DFT results

At the HSE06-D3(BJ)//r2SCAN+rVV10 level, the reaction O-Zr(NMe2)3* + H2O → O-Zr(NMe2)2(OH)* + HNMe2 (co-reactant's ligand exchange; following O-H* + Zr(NMe2)4 → O-Zr(NMe2)3* + HNMe2; the grafted Zr is bonded to one O and one OH of the surface) on hydroxylated (101) surface of α-cristobalite SiO2, 4.9 OH nm⁻², all single silanols (1.63 nm² surface cell) (remark: not checked against measurements; includes a rearrangement after desorption; other bonds change too; the starting surface has a lower form) shows a desorption energy of the gaseous product of 0.01 eV. At the r2SCAN+rVV10 level, the reaction Ru(tmm)(CO)3 → Ru(tmm)(CO)2* + CO* (Ru(tmm)(CO)3 = tricarbonyl(trimethylenemethane)ruthenium) at a full inhibitor layer of ethanol (bound by EtOH → C2H5O* + ½ H2; 5.7 per nm²) on bare Ru(0001) (1.57 nm² cell) (remark: not checked against measurements; the inhibitors move aside, over an unknown barrier) shows a reaction energy (from the separated reactants to the adsorbed products) of -1.72 eV. At the ωB97M-V//r2SCAN+rVV10 level, the reaction Hf(NEtMe)4 → HfC12H32N4(H)* (in which the surface's O-H bond parts, with what it took from the surface in brackets; Hf(NEtMe)4 = tetrakis(ethylmethylamido)hafnium) at a full inhibitor layer of (dimethylamino)trimethylsilane (bound by SiMe3(NMe2) + H* → SiC3H9* + C2H7N; 2.5 per nm²) on amorphous HfO2 with 6.7 OH per nm² (1.19 nm² cell) (remark: not checked against measurements; an unconfirmed saddle; one patch of a glass that a learned potential made) shows a transition-state energy (relative to the separated reactants) of -0.42 eV, an activation barrier (from the adsorbed state) of 0.71 eV and a shift of the transition-state energy by the inhibitor (inhibited less uninhibited surface, each at its best site) of 1.23 eV. According to r2SCAN ΔSCF on r2SCAN+rVV10 geometries, a surface Ni atom (bonded to 6 Al and 4 Ni, and to Br of the adsorbate; 0.1 Å below the adsorbate-free surface's top heavy atom; one of 4 alike) beside reacted Br2 (split into 2 × Br (on Al and Ni)) on bare NiAl(110) (coverage 1.08 per nm²) (remark: its lab check passed, but had no case like this; other products may be lower) has a core-level Ni 2p3/2 binding energy (from the Fermi level, calibrated to one measured line) of 852.53 eV, a core-level Ni 2p3/2 binding-energy shift (relative to the substrate's own line) of -0.34 eV, an initial-state part of the Ni 2p3/2 shift (relative to the substrate's own line) of -0.30 eV and a final-state (screening) part of the Ni 2p3/2 shift (relative to the substrate's own line) of -0.04 eV. At the ωB97M-V//ωB97X-D3(BJ) level, the gas-phase dissociation WO2(NEtMe)2⁻ → WO2(NEtMe)⁻ + NEtMe (remark: not checked against measurements) shows a dissociation energy at 0 K of 2.60 eV. At the r2SCAN+rVV10 level, a β-Ga2O3(100) slab in vacuum (3 cation layers, bulk space group C2/m) (indexed with a = 12.2 Å, b = 3.0 Å, c = 5.8 Å, no adsorbates) (remark: not checked against measurements; the k-mesh can miss a band edge) shows an electron affinity (from the bulk band edge, face with the higher vacuum level) of 6.43 eV and an electron affinity (from the bulk band edge, face with the lower vacuum level) of 4.38 eV. According to HSE06 on r2SCAN geometries, an O atom (bonded to 1 In, 2 Ga and 1 Zn; 3.15 Å from the defect) at an O vacancy (charge 0; the missing O was bonded to 1 In, 1 Ga and 2 Zn; nearest metals Zn at 1.5 Å, Ga at 2.0 Å, Zn at 2.3 Å, In at 2.9 Å and Ga at 3.3 Å) in amorphous InGaZnO4 (remark: such values missed their lab check; a learned potential made the glass) has a quadrupole coupling C_Q of ¹⁷O of 1.27 MHz. At the r²SCAN level, a Zn atom (bonded to 4 O; 3.17 Å from the defect) at an O vacancy (charge +2; the missing O was bonded to 2 In, 1 Ga and 1 Zn; nearest metals Zn at 2.0 Å, Ga at 2.4 Å, In at 2.4 Å, In at 2.4 Å and Zn at 3.2 Å) in amorphous oxide with a metal composition of In:Ga:Zn = 2:1:2 (remark: not checked against measurements; a learned potential made the glass; includes a lasting rearrangement of the glass; without the cell's charged background, about 0.2 eV higher per unit of positive charge; with the core hole its sign may differ) shows an initial-state Zn 1s binding-energy shift (relative to its element's mean in the defect-free film) of 0.23 eV and an initial-state Zn 1s binding-energy shift (relative to the same atom without the defect) of 0.33 eV. At the r2SCAN+rVV10 level, Re_Hf defect in a free-standing 1T-HfSe2 monolayer (remark: a lower bound, as the guest's own compounds aren't counted; not checked against measurements) shows a formation energy when neutral (Hf-rich, with Re from hcp Re) of 4.62 eV and a formation energy when neutral (Se-rich, with Re from hcp Re) of 0.21 eV. According to ωB97X-D3(BJ), the gas-phase oxidative addition Ir(MeCp) + CH4 → IrH(MeCp)(CH3) has a C-H distance (broken bond, in the product) of 2.48 Å, a C-H Mayer bond order (broken bond, in the product) of 0.03, a Ir-C distance (new bond in the product) of 2.05 Å, a Ir-C Mayer bond order (new bond in the product) of 0.97, a Ir-H distance (new bond in the product) of 1.61 Å and a Ir-H Mayer bond order (new bond in the product) of 0.94. According to ωB97M-V without VV10//ωB97X-D3(BJ), gaseous Hf(O)H2 (name: dihydridooxohafnium) has a dipole moment of 5.48 D. At the scalar-relativistic ωB97M-V level, the N + Bi system (two neutral atoms in free space) (lowest-lying state found, classical elastic scattering, repulsive part of the interaction, vs. relative kinetic energy) (remark: not checked against measurements) shows a momentum-transfer cross section (at 100 eV) of 3.32 Å², a momentum-transfer cross section (at 300 eV) of 1.96 Å², a momentum-transfer cross section (at 1000 eV) of 0.981 Å² and a momentum-transfer cross section (at 3000 eV) of 0.461 Å². According to DD-r2SCAN, Y on Si's site in beta-Si3N4 in P63/m (in its lowest form at each charge) (remark: not checked against measurements) has a relaxation volume (charge 0) of 17.3 Å³. At the scalar-relativistic r2SCAN level, the Ni + Rh system (two neutral atoms in free space) (lowest electronic state found, positive when Rh carries the partial positive charge) shows a dipole moment (0.7 Å apart) of 0.73 D, a dipole moment (0.8 Å apart) of 0.74 D, a dipole moment (0.9 Å apart) of 0.72 D, a dipole moment (1 Å apart) of 0.68 D, a dipole moment (1.1 Å apart) of 0.57 D and a dipole moment (1.2 Å apart) of 2.06 D. At the r2SCAN+rVV10//rev-vdW-DF2 level, C6* (chain) → CCCC* + C2* on Mo(110) (chain-C6: a chain of bare carbon atoms) (remark: not checked against measurements) shows a reaction energy (each species adsorbed separately) of -0.94 eV. According to ωB97M-V//ωB97X-D3(BJ), the reaction ZrH⁻(g) → Zr(g) + H⁻(g) (remark: not checked against measurements; an atom's spin-orbit lowering may be too small) has a dissociation energy at 0 K of 2.50 eV.